Calculated properties

amorphous InGaZnO4, In atom (bonded to 6 O; 3.66 Å from the defect) at an O vacancy holding one H (charge -1; as H on metal; the missing O was bonded to 1 In, 2 Ga and 1 Zn; nearest metals Ga at 1.8 Å, Ga at 2.1 Å, In at 2.3 Å, Zn at 2.4 Å and In at 3.7 Å) by LAK on r2SCAN geometries (remark: such values missed their lab check, which had only other elements; a learned potential made the glass; metals trap two of the electrons, and in HSE06 such forms are almost never as stable as charge +1; the sign means little, as η is near 1) => nuclear quadrupole interaction constant C_Q(¹¹⁵In) 214 MHz
the gas-phase reaction AsH2Cl → AsH2 + Cl by CCSD(T)//PBE0-D3(BJ) => bond dissociation enthalpy (BDE) at 298 K 297.2 kJ mol⁻¹